Simulation summary

r2SCAN meta-GGA gives BaPtBiO6 (space group P-31m) a volume of 16.4 Å³/atom.
HSE06 hybrid DFT gives SnHgZn2S4 (space group I-42m) a volume of 24.4 Å³/atom.
PET-OMAD-S (machine-learned potential) gives Ga2Al6P6BiSb (space group Cm) (at p = 1 GPa) a volume of 22.2 Å³/atom.
r2SCAN meta-GGA predicts that YHf2Al4 (space group I4/mmm) ((001) in-plane biaxial strain of +1.6%) has a volume of 20.5 Å³/atom.
OFR2 gives HfV (space group Pm-3m) (all spins aligned parallel) (remark: doubtful) a volume of 18.3 Å³/atom.
DFT (PBEsol) gives TiZn2Al5 (space group C2/m) ((010) in-plane biaxial strain of +1%) a volume of 15.9 Å³/atom.
PET-OMat-S (machine-learned potential) predicts that Co4CuRhAl2 (space group Cmmm) has a volume of 12.0 Å³/atom.
DFT (PBEsol) predicts that scandium dioxide (ScO2) (space group Fm-3m) has a volume of 10.6 Å³/atom.
PET-OMat-S (machine-learned potential) predicts that Sc2Se2Te (space group Immm) has a volume of 27.2 Å³/atom.
DFT (PBEsol) predicts that ordered AgCl0.5I0.5 (space group P3m1) (+1.5% uniaxial deformation along [11-20]) has a volume of 29.5 Å³/atom.
HSE06 hybrid DFT predicts that Ag2HgSiSe3Te (space group Cm) (+0.75% biaxial strain in the (010) plane) has a volume of 27.5 Å³/atom.
DFT (PBEsol) predicts that BaFe2Si (space group P6_3/mmc) (remark: doubtful) has a volume of 19.8 Å³/atom.
SevenNet-l3i5 (machine-learned potential) gives Ti3Fe4In (space group P4/mmm) a volume of 13.5 Å³/atom.
rVV10 predicts that SbSeCl (space group Cm) has a volume of 28.8 Å³/atom.
WC predicts that RuNi3 (space group Pm-3m) has a volume of 11.2 Å³/atom.
r2SCAN meta-GGA gives Sc4In2GaN7 (space group I4mm) (+0.8% uniaxial deformation along [001]) a volume of 11.6 Å³/atom.